DFT results

crystal & symmetry & system & method & ionization potential (IP) [eV] \\
\hline
In$_{2}$AsSb & Pmn2$_{1}$ & (100) surface, film thickness 6.8 Å & PBE & 4.8 \\
BaCdPF & P4/nmm & (100) surface, film thickness 10.9 Å & PBEsol & 3.7 \\
GaAlAsSb & R3m & (11-20) surface, film thickness 8.5 Å & AM05 & 4.8 \\
Pb2SnSe2Te & Imm2 & (100) surface, 8.7 Å film & vdW-DF-cx & 4.5 \\